First-principles data

Formula & Symmetry & System & Functional & Valence band maximum below the vacuum level [eV] \\
\hline
La2PbI2 & P-3m1 & sheet, 3 layers & HISS+SOC & 4.31 \\
Rb2PtH6 & Fm-3m & (110) surface, 8.9 Å film & sX-LDA & 5.97 \\
MgCa$_{2}$S$_{3}$ & Immm, no. 71 & (0 0 1) facet, 11.6 Å film & r²SCAN & 4.47 \\
Li2O & P42/mnm & (100) surface, 10.7 Å film & r²SCAN & 3.35 \\
RbNbAsO5Cl & P4/nmm & (100) surface, 13.4 Å film & HSE03 & 8.32 \\
CaPSe$_{3}$ & P2$_{1}$/c, no. 14 & (1 0 0) facet, 11.3 Å film & r²SCAN & 5.70 \\
Na$_{3}$Fr$_{2}$I$_{5}$ & C2/m, no. 12 & (0 1 0) facet, 7.4 Å film & HSE03 & 5.45 \\
HgCaO$_{2}$ & P6$_{3}$/mmc, no. 194 & (11-20) facet, 7.1 Å film & LDA & 5.13 \\